Computed values

ωB97X-D3(BJ) gives the gas-phase reaction of Ru(CO)3 with SiHCl3 giving the oxidative-addition product RuH(SiCl3)(CO)3 a Hirshfeld atomic charge q(Ru) in the product of 0.18 e.

ωB97X-D3(BJ) gives the gas-phase oxidative addition Ru(PhEt) + SiHCl3 → RuH(SiCl3)(PhEt) (PhEt: ethylbenzene) (remark: an atom bridges the metal and another atom in the product) a Hirshfeld atomic charge q(Ru) in the product of 0.17 e.